Simulation summary

[HSE06 on r2SCAN geometries] a-InGaZnO4 at a low density of 4.75 g/cm³, O atom (neighbours Ga at 1.83 Å (which has 4 O), Zn at 1.98 Å (4 O), In at 2.18 Å (3 O); 3.72 Å from the defect) at an O vacancy (charge 0; the missing O was bonded to 3 In; nearest metals In at 1.9 Å, In at 2.0 Å, In at 3.0 Å, Zn at 3.3 Å and In at 3.6 Å) (remark: such values missed their lab check; a learned potential made the glass): ¹⁷O NMR quadrupolar coupling parameter C_Q = 5.70 MHz, electric-field-gradient (EFG) asymmetry η = 0.40
[HSE06 on r2SCAN geometries] a-In–Ga–Zn–O with cation ratio In:Ga:Zn = 1:1:2, O atom (bonded to 1 Ga and 3 Zn at 1.90 to 2.08 Å), defect-free, quenched sample 2 (remark: such values missed their lab check; a learned potential made the glass): ¹⁷O NMR quadrupolar coupling parameter C_Q = -1.39 MHz